First-principles data

We ran rMS-RPBEl on IrC in P6_3/mmc and found that its D(E) averaged from about 0.2 eV below to about 0.2 eV above EF is 0.754 states/eV per atom and its mean Fermi speed is 3.736 10⁵ m/s.